DFT results

Al replacing Si at the 90° Lomer dislocation in Si (silicon) (space group Fd-3m) (Burgers vector 1/2⟨110⟩, line along ⟨110⟩, glide plane (001), core structure: 5/7 ring, one defect per 15.4 Å of line) was studied in HSE06 on r²SCAN geometries (remark: the same calculation in r2SCAN missed its lab check; the crystal between the cell's cores is strongly sheared), where its binding energy to the dislocation (positive if they attract, charge -1) equals 1.02 eV.